Calculated properties

Formula; Symmetry; System; Theory; Remark; Formation energy [eV]
tetragonal Mg2IrSi2; P4/mbm, No. 127; neutral native Ir interstitial, 40-atom supercell, elemental reference states; DFT-LDA; doubtful: it includes the strain energy of another functional's geometry; -0.66